First-principles data

SrCaNF in R3m, #160 / r²SCAN (remark: signs depend on the cell's orientation) / piezoelectric tensor component e15: -0.54 C/m2 / piezoelectric tensor component e22: 0.35 C/m2 / piezoelectric tensor component e31: -0.43 C/m2 / piezoelectric tensor component e33: -0.06 C/m2
YNbPd2Sn2 in Pmn2_1, #31, valence-band holes / HSE06 with spin–orbit coupling / peak thermoelectric power factor per relaxation time at room temperature: 9.1 ×10¹⁰ W/(m K² s) / peak thermoelectric power factor per relaxation time at 600 K: 26 ×10¹⁰ W/(m K² s) / peak thermoelectric power factor per relaxation time at 900 K: 42 ×10¹⁰ W/(m K² s)
KRh2As2 in I4/mmm / r²SCAN / electron-phonon coupling strength: 0.25 / partial λ of the lowest three phonon branches relative to λ_tot: 31 % / superconducting transition temperature: 0.00 K / anisotropic superconducting transition temperature: 0.00 K / Sommerfeld constant γ including the electron-phonon factor (1 + λ): 4.3 mJ/(K² mol of formula units) / total density of states at EF (spin up + spin down): 0.29 per eV per atom
SrAs in P-62m, #189, n-type carriers / HSE06 with spin–orbit coupling / Seebeck coefficient at 600 K and a carrier concentration of 1e+18 cm⁻³: -483 uV/K / Seebeck coefficient at 600 K and a carrier concentration of 1e+19 cm⁻³: -300 uV/K / Seebeck coefficient at 600 K and a carrier concentration of 1e+20 cm⁻³: -140 uV/K / Seebeck coefficient at 600 K and a carrier concentration of 1e+21 cm⁻³: -63 uV/K
Ti4Ru5Zn in P4/mmm, #123 / r²SCAN / Tc with μ* = 0.10: 0.00 K / Tc with μ* = 0.16: 0.00 K
LaHfSbO6 in P312, #149 / r²SCAN / highest electromechanical coupling k² in the thickness-shear mode: 0.3 % / thin-film piezo coefficient e31f (max.): 0.28 C/m2 / highest piezoelectric harvester figure of merit: 0.51 GPa
CuMg3O4 in Cmmm, #65 / r²SCAN / energy above the convex hull: 64 meV per atom / E_coh per atom: 4.91 eV/atom / mass per unit volume: 4.44 g cm⁻³
α-Al2O3 in R-3c, at 600 K / r²SCAN / median mean free path of heat-carrying phonons: 15 nm / median group velocity vg of the heat carriers: 5.9 km/s / median τ of heat-carrying phonons: 2.3 ps
Sr2Mn2SnO8 in C2/m, #12, at 300 K / r2SCAN+U / median mean free path of heat-carrying phonons: 63 nm / median group velocity vg of the heat carriers: 3.2 km/s / median τ of heat-carrying phonons: 17 ps
ordered CaSe0.5S0.5 in P4/nmm, #129, valence-band holes / HSE06 with spin–orbit coupling / Seebeck coefficient at room temperature and a carrier concentration of 1e+18 cm⁻³: 451 uV/K / Seebeck coefficient at room temperature and a carrier concentration of 1e+19 cm⁻³: 262 uV/K / Seebeck coefficient at room temperature and a carrier concentration of 1e+20 cm⁻³: 117 uV/K / Seebeck coefficient at room temperature and a carrier concentration of 1e+21 cm⁻³: 30 uV/K
SrCuScS3 in Cmcm, #63, n-type carriers / r2SCAN with spin–orbit coupling (remark: The undoped crystal's own electrons and holes change the coefficient by 10 μV/K or more up to 10¹⁸ per cm³ at 900 K, and the second set's often at heavier doping and lower temperature too. Those values hang on the gap, and on giving electrons and holes the same relaxation time. r2SCAN usually makes a gap too narrow. HSE06 gives these bands a gap of 1.88 eV) / Seebeck coefficient at 600 K and a carrier concentration of 1e+18 cm⁻³: -574 uV/K / Seebeck coefficient at 600 K and a carrier concentration of 1e+19 cm⁻³: -377 uV/K / Seebeck coefficient at 600 K and a carrier concentration of 1e+20 cm⁻³: -192 uV/K / Seebeck coefficient at 600 K and a carrier concentration of 1e+21 cm⁻³: -68 uV/K
HfAsS in Immm / r²SCAN / ρ(300 K): 100.0 micro-ohm cm